{"formula": "MoSi2-type Ti₂Pd", "case": "Sc_Ti defect, on 1 of 18 sublattice sites", "xc": "DFT (PBEsol)", "substitutional energy [eV]": 0.14}
{"formula": "BaCa₂MgSe₄", "sg": "#63", "case": "As_Se defect (next to 4 Ca), on 1 of 16 sublattice sites", "xc": "hybrid DFT (HSE06)", "substitutional energy [eV]": 2.78}
{"formula": "CsBiO₂", "sg": "#15", "case": "Pb_Bi defect, on 1 of 8 sublattice sites", "xc": "hybrid DFT (HSE06)", "substitutional energy [eV]": 1.45}
{"formula": "TiRuPtAl", "sg": "P4mm", "case": "Sc substituting for Ti, 1 in 8", "xc": "DFT (r2SCAN)", "substitutional energy [eV]": -0.40}